Computed values

At the r²SCAN level, the (110) surface of SrCa3Zn2 in P4mm (5.3 Å film) shows a surface energy γ of 0.6 J m⁻². At the r2SCAN+D3(BJ) level, a (110)-oriented surface of In3 Pd1 Sc4 in P4/mmm (9.3 Å slab) (remark: doubtful: it includes the strain energy of another functional's geometry) shows a surface energy γ of 1.3 J m⁻². At the PBEsol level, a (100)-oriented surface of perovskite NaOsO₃ (5.4 Å slab) shows a surface energy γ of 1.1 J m⁻². According to r²SCAN, a (112̄0)-oriented surface of C1 Ga1 Nb2 in R3̄m (6.2 Å slab) has a surface energy γ of 2.4 J m⁻². At the WC level, a (001)-oriented surface of N1 O1 Sc2 in C2/c (4.4 Å slab) (remark: doubtful: it includes the strain energy of another functional's geometry) shows a surface energy γ of 1.5 J m⁻². According to r2SCAN+D3(BJ), a (010)-oriented surface of Cu2 Ge1 O3 in Cc (10.6 Å slab) has a surface energy γ of 0.9 J m⁻². At the r2SCAN+SOC level, the (11-20) surface of BaMgPdAl in R3m (8.9 Å film) shows a surface energy γ of 0.8 J m⁻². According to optPBE-vdW, the (100) surface of Hg3STe2 in Imm2 (11.2 Å film) has a surface energy γ of 0.2 J m⁻². At the r2SCAN+rVV10 level, a (110)-oriented surface of O4 Pb1 Zr1 in I4₁md (9.8 Å slab) (remark: doubtful: it includes the strain energy of another functional's geometry) shows a surface energy γ of 1.4 J m⁻². According to PBEsol, a (112̄0)-oriented surface of In2 N1 Ti2 in R3̄m (7.8 Å slab) has a surface energy γ of 1.5 J m⁻². According to PBEsol, a (110)-oriented surface of Au1 In3 Ti4 in P4/mmm (4.2 Å slab) has a surface energy γ of 1.5 J m⁻². According to BLYP, a (110)-oriented surface of Mo1 Ru2 Ti3 in P4/mmm (8.7 Å slab) (remark: doubtful: it includes the strain energy of another functional's geometry) has a surface energy γ of 2.0 J m⁻². According to MACE-MPA-0 (machine-learned potential), the (010) surface of BaMgSi in Pnma (4.8 Å film) has a surface energy γ of 0.5 J m⁻². According to MACE-MPA-0 (machine-learned potential), a (001)-oriented surface of C3 Sc2 W2 in C2/m (5.2 Å slab) has a surface energy γ of 2.0 J m⁻². At the HSE06 level, a (112̄0)-oriented surface of Hf2 S1 in P3̄m1 (5.1 Å slab) (remark: doubtful: it includes the strain energy of another functional's geometry) shows a surface energy γ of 1.8 J m⁻². At the PET-OMat-S (machine-learned potential) level, a (110)-oriented surface of Mo3 Ta2 Ti1 in P4/mmm (4.5 Å slab) shows a surface energy γ of 2.3 J m⁻². At the r2SCAN+SOC level, a (110)-oriented surface of Ag1 Ca5 Pd4 in P4/mmm (5.0 Å slab) (remark: doubtful: it includes the strain energy of another functional's geometry) shows a surface energy γ of 0.7 J m⁻². At the SevenNet-0 (machine-learned potential) level, a (110)-oriented surface of elpasolite Cs₂NaFeCl₆ (7.3 Å slab) shows a surface energy γ of 0.2 J m⁻². At the r²SCAN level, the (110) surface of BeZnS2 in I-42d (3.6 Å film) shows a surface energy γ of 0.5 J m⁻². At the PBEsol level, a (100)-oriented surface of Fe1 Ru1 Ti6 in I4/mmm (8.5 Å slab) shows a surface energy γ of 2.1 J m⁻². At the LDA level, the (100) surface of BaFe2Si2 in I4/mmm (8.1 Å film) (remark: doubtful: it includes the strain energy of another functional's geometry) shows a surface energy γ of 1.5 J m⁻². According to SevenNet-0 (machine-learned potential), a (112̄0)-oriented surface of Al3 Cu3 Ni1 in R3m (5.4 Å slab) has a surface energy γ of 1.3 J m⁻². According to SevenNet-0 (machine-learned potential), a (112̄0)-oriented surface of Ca1 Si1 Zn1 in P6₃/mmc (8.4 Å slab) has a surface energy γ of 1.0 J m⁻². At the r²SCAN level, the (100) surface of Ta2Co2Al in P4/mbm (13.6 Å film) shows a surface energy γ of 2.8 J m⁻². According to r2SCAN+SOC, a (100)-oriented surface of Pd3 Pt1 in I4/mmm (3.9 Å slab) has a surface energy γ of 1.8 J m⁻². At the TPSS level, a (001)-oriented surface of B4 Mg1 in Pnma (7.4 Å slab) (remark: doubtful: it includes the strain energy of another functional's geometry) shows a surface energy γ of 2.3 J m⁻². According to r²SCAN, a (100)-oriented surface of Ce1 Pt1 Si1 in I4₁md (4.1 Å slab) has a surface energy γ of 1.5 J m⁻². At the MS1 level, a (001)-oriented surface of Mg1 Pb2 S3 in Immm (12.2 Å slab) (remark: doubtful: it includes the strain energy of another functional's geometry) shows a surface energy γ of 0.3 J m⁻². At the MACE-MPA-0 (machine-learned potential) level, the (100) surface of Cu2NiAsS4 in I-42m (5.2 Å film) shows a surface energy γ of 0.4 J m⁻². At the BLYP level, a (110)-oriented surface of Mo1 Nb2 V1 in Fm3̄m (11.2 Å slab) (remark: doubtful: it includes the strain energy of another functional's geometry) shows a surface energy γ of 1.9 J m⁻². According to LDA, a (010)-oriented surface of Hg1 S2 Te3 Zn4 in Cm (6.2 Å slab) (remark: doubtful: it includes the strain energy of another functional's geometry) has a surface energy γ of 0.5 J m⁻². According to PBEsol, a (100)-oriented surface of Au1 Nd1 Sb2 in P4/nmm (6.6 Å slab) has a surface energy γ of 0.9 J m⁻².